Calculated properties

Compound; Symmetry; System; Functional; Remark; Result
orthorhombic Mg3WN4; Pmn21; (0 1 0)-oriented surface; band alignment in G0W0 (on r2SCAN's bands); about 1.5 eV less on a face of like energy; "IP (G0W0, most stable surface) 7.30 eV; electron affinity χ at the G_0W_0 level 2.38 eV"
Zn3MoN4; Pmn21; -; DFT-r2SCAN; -; "ρ 5.95 g/cc; energy above the lowest-energy combination of other phases -128 meV/atom; crystal binding energy relative to isolated atoms 3.99 eV atom⁻¹"